Computed values

HSE06 gives trigonal Ba₂EuSb₂ [P-3m1] a highest spin magnetic moment among all atomic sites of 6.745 μ_B.
HSE06 gives CsCrAs2S7 [C2] (on the lattice of CsCrP2S7) a highest spin magnetic moment among all atomic sites of 2.912 μ_B.
HSE06 gives cubic Cs₂InCrI₆ [Fm-3m] (remark: not the ground state) a highest spin magnetic moment among all atomic sites of 3.356 μ_B.
PBEsol gives Li2NiBr5 [Cm] (+1.6% biaxial strain in the (010) plane, other dimensions held) a highest spin magnetic moment among all atomic sites of 0.309 μ_B, a total energy per atom referenced to zero strain of 1.323 meV/atom and a direction-averaged in-plane stress σ_ip (positive for tension) of 0.580 GPa.
HSE06 predicts that triclinic ZnCdMnNbO₆ [P1] (collinear AFM, moments changing sign from one (001) plane to the next) has a highest spin magnetic moment among all atomic sites of 3.746 μ_B.
HSE06 gives tetragonal Mg₄CrSTe₄ [I-4] a highest spin magnetic moment among all atomic sites of 3.727 μ_B.
PBEsol predicts that orthorhombic Cr₃Pt₁₃ [Amm2] (remark: not the ground state; doubtful) has a highest spin magnetic moment among all atomic sites of 2.452 μ_B.
SCAN predicts that monoclinic V₃GaO₈ [Cm] (FM ordering) has a highest spin magnetic moment among all atomic sites of 0.993 μ_B.
LAK predicts that NaFeO3 [R-3] has a highest spin magnetic moment among all atomic sites of 2.649 μ_B.
HSE06 gives orthorhombic MgCu₂ZnO₄ [Pmm2] (at the lattice parameters of MgSn₂ZnO₄) a highest spin magnetic moment among all atomic sites of 0.714 μ_B.
PBEsol gives trigonal SrRuTeO₆ [P312] ((0001)-plane biaxial strain: -0.75%) a highest spin magnetic moment among all atomic sites of 1.228 μ_B, a total energy per atom referenced to zero strain of 1.348 meV/atom and a direction-averaged in-plane stress σ_ip (positive for tension) of -2.045 GPa.
PBEsol predicts that tetragonal UCo₅Si₃ [P4/mmm] has a highest spin magnetic moment among all atomic sites of 0.601 μ_B.